Task: estimate the r2SCAN with HSE06 band edges result for Au_Si in orthorhombic Si2CN4 (silicon carbodiimide nitride) (space group Aea2) (remark: such peaks were too low in GaN).
Answer: PL band maximum ħω_max for radiative capture of a CBM electron in charge state -1 2.29 eV

Q: What does r2SCAN+rVV10 with HSE06 band edges + a polaron self-interaction correction give for Li on Mg's site in MgZnSe2 (space group P-4m2) (an ordered alloy) (remark: a charge may not be stable; such peaks were too low in GaN; this method missed its lab check on levels)?
A: The PL band maximum ħω_max for radiative capture of a CBM electron in charge state 0 is 1.87 eV.

Task: estimate the r2SCAN with HSE06 band edges result for interstitial Pt in α-quartz GeO2 (space group P3121) (remark: a lower state may be missing; an unsure finite-size correction; a charge may not be stable; such peaks were too low in GaN).
Answer: peak photon energy emitted if hole capture by the +1 charge state is radiative 0.98 eV

Q: What does r2SCAN with HSE06 band edges + a polaron self-interaction correction give for Sr on B's site in Al7BN8 (space group Cm) (an ordered alloy) (remark: such peaks were too low in GaN; this method missed its lab check on levels)?
A: The PL band maximum ħω_max for radiative capture of a CBM electron in charge state 0 is 3.27 eV.

Q: What does r2SCAN with HSE06 band edges give for Pd_Zn in orthorhombic MgZnO2 (space group Pmc21) (ordered phase of the alloy) (remark: such peaks were too low in GaN)?
A: The PL band maximum ħω_max for radiative capture of a CBM electron in charge state +1 is 1.29 eV.

Q: What does r2SCAN with HSE06 band edges give for Ru_i in tetragonal InAlP2 (space group P-4m2) (remark: a lower state may be missing; such peaks were too low in GaN)?
A: The PL band maximum ħω_max for radiative capture of a CBM electron in charge state +1 is 0.90 eV.

Task: estimate the r2SCAN with HSE06 band edges result for Pb_Mg in magnesium aluminate spinel (space group Fd-3m) (remark: such peaks were too low in GaN).
Answer: PL band maximum ħω_max for radiative capture of a CBM electron in charge state +1 2.78 eV

Task: estimate the r2SCAN with HSE06 band edges result for Ag_i in cubic lanthana (remark: a lower state may be missing; the carriers may be the host's own; such peaks were too low in GaN).
Answer: peak photon energy emitted if hole capture by the -1 charge state is radiative 2.85 eV

Q: What does r2SCAN+rVV10 with HSE06 band edges give for vanadium (V, which isn't a vacancy) on Al's site in Al4Sb3As (space group P-43m) (an ordered alloy) (remark: such peaks were too low in GaN; this method missed its lab check on levels)?
A: The peak photon energy emitted if hole capture by the -1 charge state is radiative is 0.98 eV.

Task: estimate the r2SCAN with HSE06 band edges + a polaron self-interaction correction result for Ba_Hf in HfZrO4 (HZO) (space group P21) (ordered phase of the alloy) (remark: a charge may not be stable; such peaks were too low in GaN).
Answer: PL band maximum ħω_max for radiative capture of a CBM electron in charge state -1 2.88 eV

Task: estimate the r2SCAN with HSE06 band edges result for Pd_Ga in GaP (gallium phosphide) (remark: such peaks were too low in GaN).
Answer: PL band maximum ħω_max for radiative capture of a CBM electron in charge state 0 1.36 eV

Task: estimate the r2SCAN with HSE06 band edges + a polaron self-interaction correction result for Hf_Mg in cubic MgZn3Se4 (space group P-43m) (ordered phase of the alloy) (remark: such peaks were too low in GaN).
Answer: peak photon energy emitted if hole capture by the +1 charge state is radiative 1.48 eV

Task: estimate the r2SCAN with HSE06 band edges result for Bi_Mg in tetragonal magnesium fluoride (remark: such peaks were too low in GaN).
Answer: peak photon energy emitted if hole capture by the 0 charge state is radiative 4.96 eV

Task: estimate the r2SCAN+rVV10 with HSE06 band edges result for I on Se's site in monoclinic As2Se3 (space group P21/c) (on the 4e site with 2 As neighbours at a mean 2.43 Å) (remark: such peaks were too low in GaN; this method missed its lab check on levels).
Answer: peak photon energy emitted if hole capture by the 0 charge state is radiative 0.71 eV

Q: What does r2SCAN with HSE06 band edges give for Ir_Ta in Aurivillius-phase strontium bismuth tantalate (space group Cmc21) (remark: such peaks were too low in GaN)?
A: The peak photon energy emitted if hole capture by the -1 charge state is radiative is 1.36 eV.

Q: What does r2SCAN with HSE06 band edges give for a vanadium substitutional on Ti in tetragonal PTO (remark: such peaks were too low in GaN; this method missed its lab check on levels)?
A: The PL band maximum ħω_max for radiative capture of a CBM electron in charge state +1 is 1.00 eV.